DFT results

[r²SCAN] Nb6RhZn [I4/mmm]: imaginary part of the interband dielectric function at 3 eV = 17, imaginary part of the interband dielectric function at 5 eV = 13
[r²SCAN] trigonal BaMgGa2Al2 [P-3m1, trigonal]: reflectance at a wavelength of 450 nm = 61 %, reflectance at a wavelength of 550 nm = 60 %, reflectance at a wavelength of 633 nm = 58 %, reflectance at a wavelength of 650 nm = 58 %
[r²SCAN] tetragonal RbPaV2O7 [P4/mmm, tetragonal]: electron effective mass = 6.50 m_e
[r²SCAN] tetragonal NiRhIr6 [P4/mmm, tetragonal]: Ni 3d partial density of states at the Fermi level per eV per Ni atom = 0.75, Rh 4d partial density of states at the Fermi level per eV per Rh atom = 0.75, Ir 5d partial density of states at the Fermi level per eV per Ir atom = 0.83
[r²SCAN] tetragonal LaSc2Zn [P4/mmm, tetragonal]: reflectance at a wavelength of 450 nm = 60 %, reflectance at a wavelength of 550 nm = 61 %, reflectance at a wavelength of 633 nm = 55 %, reflectance at a wavelength of 650 nm = 56 %
[r2SCAN+U] Ba5Cr3O13 [P21]: formation energy per atom = -2.6 eV/atom
[r²SCAN] Ba3Sr2Pd [Immm]: Bader partial charge averaged over Ba sites = 0.78 e, Bader partial charge averaged over Sr sites = -0.32 e, Bader partial charge averaged over Pd sites = -1.71 e
[r²SCAN] LuIrSi [Pnma]: lightness in the CIE L*a*b* color space = 71, CIE 1976 a* coordinate = 0.00, b* value = -2, chroma C* = 2
[HSE] SnGe2Te4 [C2/m]: calculated E_g (with SOC) = 0.00 eV
[r2SCAN+U] monoclinic AgCuMnCl6 [C2/c, monoclinic]: formation energy per atom = -0.9 eV/atom
[r²SCAN] orthorhombic TaNiSi [Pnma, orthorhombic]: calculated E_g (with SOC) = 0.00 eV
[r2SCAN+U+rVV10] rhombohedral KSr3Cu4Cl12 [R32, rhombohedral]: 3p orbital population per K atom (occupied states) = 6.0, occupied K 3p band center relative to the Fermi level = -12.70 eV, 3d orbital population per Cu atom (occupied states) = 9.7, occupied Cu 3d band center relative to the Fermi level = -1.99 eV, 3p orbital population per Cl atom (occupied states) = 5.7, occupied Cl 3p band center relative to the Fermi level = -2.86 eV
[r²SCAN] orthorhombic Y2Cu2Sn [Cmmm, orthorhombic]: reflectance dip wavelength = 530 nm, reflectivity at the dip = 43 %
[HSE] triclinic NaNp2Cl8 [P-1, triclinic]: calculated electronic band gap = 0.4 eV
[r²SCAN] monoclinic Zr2Sn3 [C2/m, monoclinic]: imaginary part of the interband dielectric function at 0.5 eV = 55, imaginary part of the interband dielectric function at 0.75 eV = 47, imaginary part of the interband dielectric function at 1 eV = 37, imaginary part of the interband dielectric function at 1.25 eV = 28, imaginary part of the interband dielectric function at 1.5 eV = 30, imaginary part of the interband dielectric function at 2 eV = 29
[HSE] tetragonal CaAlGeF [P4/nmm, tetragonal]: calculated electronic band gap = 0.3 eV